r²SCAN predicts that Li2FeTe2 in P-4m2 (-1% biaxial strain in the (001) plane) (remark: not the ground state) has a density of states within about 0.2 eV of the Fermi level of 0.198 states/eV per atom, a spin polarisation near the Fermi level of -99.04 % and a largest spin moment on one atom of 3.471 μB.